N_O defect in a-In-Ga-Zn-O with a cation ratio of In:Ga:Zn = 5:1:6, at an O site with original In–O bond lengths of 2.14, 2.20 and 2.21 Å / HISS (remark: a learned potential made the glass; not checked against measurements, and a related check on crystals missed; one site in one model) / (+/-) defect level below the bottom of the conduction band: 0.54 eV / (+/-) defect level above the top of the valence band: 2.53 eV
monolayer WS2 on a polar monolayer of CuInP2S6, 2×2 on 1×1 cells, the polar layer strained to fit, the polar layer's dipole away from WS2, which lies on its side without the Cu / rev-vdW-DF2 (remark: not checked against measurements) / valence band maximum with respect to the top-surface vacuum level: -5.941 eV / CB edge position vs. top vacuum level: -5.291 eV
vacancy-compensated Fe-doped Pca2₁ HfO₂, Fe on 6.25% of cation sites and vacancies on 1.56% of O sites, fully relaxed Hf₃₀Fe₂O₆₃ supercell, one special quasi-random structure / DFT-LDA (remark: not checked against measurements) / mean high-frequency relative permittivity: 5.36
gas-phase reaction Ge(NMe2)4 + NH3 → Ge(NH2)(NMe2)3 + HNMe2 / r2SCAN-D4//PBE0-D3(BJ) (remark: not checked against measurements; the barrier from the reactants' complex may be much higher) / H_TS − ΣH(separated reactants) at 298 K, one step: 105.7 kJ mol⁻¹